Computed values

amorphous SiO2 slab bearing 4.1 OH per square nanometer of surface, band of the antisymmetric C-H stretch of CH3 bonded to Si (4 modes per cell) at the reacting site after the step O-H* + SiMe3Cl → O-SiMe2Cl* + CH4, 1.5 nm² cell by DFT-PBEsol (remark: not checked against measurements; one small patch, and a learned potential made the glass; the product may have lower forms) => infrared intensity per cell for polarization perpendicular to the surface 0.3 km/mol
otherwise H-terminated Si(001)-2×1, band of the antisymmetric Ge-H stretch of GeH3 bonded to Si (mixed with the antisymmetric Ge-H stretch of GeH3 bonded to Ge; 2 modes per cell) at the reacting site after the step Ge2H6(g) → GeH3* + GeH3* (at neighbouring atoms of two dimers in one row (bare Si and bare Ge)), 2.4 nm² cell by DFT-PBEsol (remark: not checked against measurements; the product may have lower forms; rough, from few k-points) => IR band intensity per simulation cell (sum over both field directions parallel to the surface) 100 km/mol